HSE06 gives As substituting for Se in a sheet of Sb2SeTe2 (under +1.2% of biaxial strain in its plane, 1 in 7) an E_vac − E_VBM of 5.31 eV.

PBEsol predicts that a (100)-oriented surface of tetragonal germanium oxide [P43212] (t_film = 10.0 Å) has an E_vac − E_VBM of 8.32 eV.

HSE06@PBE gives a (100)-oriented surface of orthorhombic Al4 As5 Ga1 [Imm2] (t_film = 6.1 Å) an E_vac − E_VBM of 5.70 eV.

HSE06+D3(BJ) predicts that a (11-20)-oriented surface of rhombohedral As4 Ga5 P1 [R3m] (t_film = 4.0 Å) has an E_vac − E_VBM of 5.74 eV.

r²SCAN predicts that Bi substituting for Pb (Bi_Pb) in a sheet of F1 I1 Pb1 (+1.5% in-plane biaxial strain, 1 in 8 substituted) (remark: doubtful) has an E_vac − E_VBM of 5.58 eV.

MS2 gives a (001)-oriented surface of scheelite-type lead(II) tungstate [I41/a] (t_film = 6.0 Å) an E_vac − E_VBM of 6.16 eV.

PBEsol predicts that a (10-10)-oriented surface of 2H-silicon carbide (13.4 Å layer with hydrogen surface passivation) has an E_vac − E_VBM of 4.90 eV.

WC predicts that a (010)-oriented surface of monoclinic As1 P1 Sn1 Zn1 [Cc] (t_film = 4.1 Å) has an E_vac − E_VBM of 5.20 eV.

PBEsol gives the (010) surface of Ga3Al2As2Sb3 [Cm] (4.2 Å film) an E_vac − E_VBM of 5.12 eV.

revPBE+SOC gives a (11-20)-oriented surface of α-germanium monotelluride (t_film = 4.2 Å) an E_vac − E_VBM of 4.23 eV.

HSE06 predicts that a (0001)-cut slab of lutetium(III) oxide (thickness ~12 Å, S replacing the outermost O atoms) has an E_vac − E_VBM of 8.03 eV.

HSE06@PBE gives the (11-20) surface of Ga2AlP3 [P3m1] (3.9 Å film) an E_vac − E_VBM of 6.22 eV.

LDA predicts that the (11-20) surface of CdMgTe2 [P3m1] (6.9 Å film) has an E_vac − E_VBM of 5.76 eV.

PW91 gives a 2D slab of Hf1 S1 Te1 (+2.4% in-plane biaxial strain) (remark: doubtful) an E_vac − E_VBM of 4.77 eV.

HSE06@PBE gives a (11-20)-oriented surface of trigonal Al1 Ga1 P2 [P3m1] (t_film = 5.8 Å) an E_vac − E_VBM of 6.20 eV.

HSE06@PBE gives a 2D slab of monoclinic hafnium trisulfide [P21/m] (layer count 1) an E_vac − E_VBM of 6.45 eV.